DFT results

## Mg3ZnO4 (P-43m), F on O's site
r²SCAN with HSE06 band edges results
remark: further charges may be stable
number of unpaired electrons in the +1 charge state: 0.00
number of unpaired electrons in the 0 charge state: 1

## mercury(II) iodide nitrate (Hg(NO3)I) (Pnma, No. 62), (001) facet, terminated by I over 2 O
r²SCAN+rVV10 results
work of cleavage: 13.8 meV Å⁻²
scalar surface stress ½ Tr f (positive if tensile): 0.1 N/m

## gallium(III) arsenide (GaAs), Si–vacancy defect pair (SiGa–VAs)
HSE06 results
remark: Si_Ga–v_As(-1) can rearrange into a lower defect; Si_Ga–v_As(-2) can rearrange into a lower defect; Si_Ga–v_As can rearrange into a lower defect; at or just beyond a band edge in HSE06
(-/2-) double acceptor level above the valence band: 1.45 eV
(-/2-) double acceptor level below the conduction band: -0.10 eV

## LiCaGaN2 (P21/c), (010) surface, ending in LiN over CaGaN, from the bulk band edges
r2SCAN results
CBM depth below vacuum: 0.55 eV

## Ba2Hf3O8 (C2/m, No. 12), Hf vacancy defect (VHf), 4h position, fractional coordinates 0, 0.26, 0.5
HSE06 results
remark: further charges may be stable
(4+/3+) transition level above the valence band: 0.16 eV
(4+/3+) transition level below the conduction band: 5.54 eV
(3+/2+) triple donor level above the valence band: 0.65 eV
(3+/2+) triple donor level below the conduction band: 5.05 eV
(2+/+) double donor level above the valence band: 1.24 eV
(2+/+) double donor level below the conduction band: 4.46 eV

## (Ta0.9375Ru0.0625)2O5 (C2/c, No. 15), random solid solution
r2SCAN results
average magnitude of the local Ru spin moment (atomic spheres): 1.35 Bohr magnetons

## Sc2HfAlC (P4/mmm, No. 123)
r2SCAN results
formation enthalpy: -0.66 eV/atom

## Li2Ag4P6O18·2H2O (P-1), (101) surface, ending in H over half a plane of O, Li, AgH, O and O, from the bulk band edges
r2SCAN results
CBM depth below vacuum: 2.52 eV

## silver lanthanum tungstate (LaAgW2O8) (C2/m, No. 12), (010) facet, terminated by La over 2 O and W, from the bulk band edges
r2SCAN results
ionization potential (IP): 4.93 eV

## BiRhGeO6(0001) surface (P-31c, No. 163), terminated by a half layer of Bi over 3 O
r2SCAN results
Δz of surface Bi (positive away from the slab center): -0.33 Å

## SbS2 (C2/m), (310) surface, ending in S over Sb, from the bulk band edges
r²SCAN+rVV10 results
ionization potential (IP): 5.45 eV

## BaSrCu2Se2F2 (P4mm, No. 99), N substituting for Se (NSe), 1a site, fractional coordinates 0, 0, 0.5, growth limit where the defect forms most readily
r²SCAN with HSE06 band edges results
midgap formation energy: 3.76 eV